Calculated properties

Q: What does WC give for c-boron phosphide?
A: The bulk modulus is 170 GPa.
In the lab, it shows a bulk modulus of 172 GPa.

Task: estimate the MACE-MPA-0 (machine-learned potential) result for Ag3Ni3Sn2 (space group P-6m2).
Answer: bulk modulus 100 GPa

Q: What does SevenNet-l3i5 (machine-learned potential) give for WZ indium phosphide?
A: The bulk modulus is 60 GPa.
As measured, InP (zincblende, F-43m) has a bulk modulus of 71.1 GPa (300 K, derived from measured elastic constants, ultrasonic wave velocity).

Q: What does PBE give for ScIn2GaO6 (space group P-6m2)?
A: The bulk modulus is 159 GPa.

Task: estimate the PBEsol result for SnSi2 (space group I4/mmm).
Answer: bulk modulus 65 GPa

Q: What does MACE-MPA-0 (machine-learned potential) give for AgMgBO3 (space group P63/mmc)?
A: The bulk modulus is 115 GPa.

Q: What does MACE-MPA-0 (machine-learned potential) give for ScAl3O6 (space group R3)?
A: The bulk modulus is 204 GPa.

Task: estimate the LDA result for Au3CdSn (space group P3m1).
Answer: bulk modulus 128 GPa

Task: estimate the PBE result for rock-salt vanadium carbide.
Answer: bulk modulus 307 GPa

Task: estimate the SevenNet-l3i5 (machine-learned potential) result for PtIrGeSi (space group Pm).
Answer: bulk modulus 163 GPa

Task: estimate the PET-OMat-S (machine-learned potential) result for Li4GeSiTe6 (space group Cm).
Answer: bulk modulus 22 GPa

Task: estimate the PBEsol result for Mg6N2PSb (space group P4/mmm).
Answer: bulk modulus 90 GPa

Q: What does SevenNet-l3i5 (machine-learned potential) give for CoNi4Si10 (space group I4/mmm)?
A: The bulk modulus is 161 GPa.

Task: estimate the PBEsol result for ordered Mg0.5Zn0.5O (space group R3m).
Answer: bulk modulus 133 GPa

Task: estimate the PBE+D3(BJ) result for ZrMoS4 (space group P-6m2).
Answer: bulk modulus 52 GPa

Task: estimate the PBE result for Al4SbAs3 (space group P-43m) (on the lattice of Ga4SbAs3).
Answer: bulk modulus 59 GPa